Simulation summary

PBEsol gives TiMoN2 (titanium molybdenum nitride) (space group Amm2) a V/N of 10 Å3/atom.

r2SCAN gives AlRhF6 (aluminum rhodium fluoride) (space group R-3) (+3% [1-100] uniaxial strain) a V/N of 11 Å3/atom.

MACE-MPA-0+D3(BJ) (machine-learned potential) predicts that C2BiSbO6 (space group R3m) has a V/N of 14 Å3/atom.

PBEsol gives Sr2AlNbO6 (space group Fm-3m) a V/N of 12 Å3/atom.